a free-standing (001) slab of polar orthorhombic (Pca21) Hf0.5Zr0.5O2 with 6 cation layers (polar axis c, Hf and Zr in alternate planes, 1×2 cell, with 2 × (OH⁻ added on the positive face and H⁺ added on the negative face) per 53 Å² cell) was studied in r²SCAN on r²SCAN+rVV10 geometries (remark: not checked against measurements; rough, as the bare film leaves this phase), where its reaction energy ΔE per +/− charge pair deposited on the surfaces of the adsorbate-free slab, with H2O as reactant (negative if downhill) equals -1.342 eV.

a free-standing (011) slab of polar orthorhombic (Pca21) HfO2 with 8 cation layers (polar axis c, 1×2 cell, with 1 × (OH⁻ added on the positive face and H⁺ added on the negative face) per 74 Å² cell) was studied in LDA on r²SCAN+rVV10 geometries (remark: not checked against measurements; includes the effect of the field from its faces' net charge; rough, as the bare film leaves this phase), where its reaction energy ΔE per +/− charge pair deposited on the surfaces of the adsorbate-free slab, with H2O as reactant (negative if downhill) equals 0.063 eV.

Within one-shot HSE06 on r²SCAN+rVV10 orbitals and geometries, a free-standing (011) slab of polar orthorhombic (Pca21) ZrO2 with 4 cation layers (polar axis c, 1×2 cell, with 1 × (O²⁻ added on the positive face and O²⁻ taken off on the negative face) per 76 Å² cell, faces named by its polarization as cut) (remark: not checked against measurements; the film left that phase as it relaxed, and what it became depends on the search; rough, as the bare film leaves this phase) is found to have a formation energy per surface charge pair, referenced to the bare film (negative values are favorable) of 2.183 eV.